First-principles data

Task: estimate the PBEsol result for Co2PdNi3 [P3m1] (-3% biaxial strain in the (0001) plane).
Answer: mean density of states in a window of roughly ±0.2 eV centred on E_F 1.137 states/eV per atom, spin polarization near the Fermi level -70.97 %, largest atomic spin magnetic moment 1.720 Bohr magnetons, energy relative to the unstrained structure 33.03 meV atom⁻¹ and mean in-plane normal stress in the tension-positive convention -16.92 GPa

Task: estimate the PET-MAD-S 1.6 (machine-learned potential) result for Hf3TiAl2C2 [P-3m1] (P-3m1 order with 17% unlike pairs).
Answer: enthalpy of formation -0.79 eV per atom

Task: estimate the PBEsol result for YScN2 [I4_1/amd].
Answer: atomic volume 12.8 Å³/atom

Q: What does PBEsol give for Hf3Zr2N5 [C2/m]?
A: The total DOS at the Fermi energy is 0.312 states/eV per atom.

Q: What does optB88-vdW give for TiSiC2 [P3m1] (-1.5% biaxial strain in the (0001) plane)?
A: The directionally averaged hole effective mass (harmonic mean) is 0.715 mₑ.

Task: estimate the LDA result for AuCu2 [P-3m1] (-1% uniaxial strain along [0001]).
Answer: cell parameter a 2.728 angstrom, unit-cell edge length c 6.141 angstrom, crystal density 13.59 g/cm³, mean distance to the closest neighbouring atom 2.507 angstrom, shortest bond length from Cu to its first coordination sphere 2.430 angstrom and maximum distance from Cu to its first-shell neighbors 2.728 angstrom

Task: estimate the PBE result for Ge3SiO8 [P2] (+1.5% uniaxial strain along [100]).
Answer: energy relative to the unstrained structure 1.760 meV atom⁻¹ and uniaxial stress σ (positive in tension) 4.465 GPa

Q: What does PET-OMat-S (machine-learned potential) give for CoPt3Si8 [R-3m] (remark: without LO-TO splitting)?
A: The highest-frequency Γ mode without LO–TO splitting is 379 cm^-1.